Calculated properties

A Ga atom (with a share of the trapped electrons; neighbours O at 1.84, 1.96 and 2.15 Å; nearest metal In at 2.84 Å; 1.49 Å from the defect) at an O vacancy (charge 0; the missing O was bonded to 1 In and 2 Ga; nearest metals Ga at 1.5 Å, In at 1.9 Å, Ga at 2.4 Å, Ga at 3.3 Å and Ga at 3.7 Å) in amorphous oxide with a metal composition of In:Ga:Zn = 2:3:1 was studied in LAK on r2SCAN geometries (remark: such values missed their lab check; a learned potential made the glass), where its C_Q(⁷¹Ga) equals -36.6 MHz and its EFG asymmetry parameter η equals 0.83.

Within rev-vdW-DF2 on r2SCAN+rVV10 geometries, the reaction La-O + NH3 → La-NH2 + H-O of one molecule with one La-O bond in La2O3 in non-crystalline form (for a single typical 2.36 Å bond, target La 6-fold coordinated by O, leaving O 4-fold by La at 100°, 120° and 133° to the bond) (remark: not checked against measurements; a learned potential made the glass; other bonds change too; the search is unsure in glasses with a metal) is found to have a reactant complex energy with respect to the isolated molecule and the empty glass of 0.38 eV.

Within HSE06 ΔSCF on r2SCAN+rVV10 geometries, a Cl atom (bonded to In of the surface) of the adsorbed product of the step TiCl4 → TiCl3* + Cl* on bare (110) face of InAs (surface coverage 0.64 nm⁻²) (remark: not checked against measurements; the product may have lower forms) is found to have a chemical shift ΔEb of the chlorine 2p3/2 binding energy relative to chlorine bonded to titanium in TiCl4 vapour of -3.75 eV.

Within TASK on r2SCAN geometries, P63mc ZnO containing 1.2×10²¹ cm⁻³ of Re_Zn substitutional defects (2.78% of Zn sites) (q = 0 dopants in a periodic supercell, undoped-host r2SCAN lattice parameters, 1 site symmetry, scalar-relativistic) (remark: not checked against measurements; another form is close in energy, and other methods may prefer it) is found to have a magnetic moment per dopant atom of 3 μ_B, a spin magnetic moment at the Re site of 2.51 μ_B and a magnetic moment on the nearest neighbors of Re of 0.18 μ_B.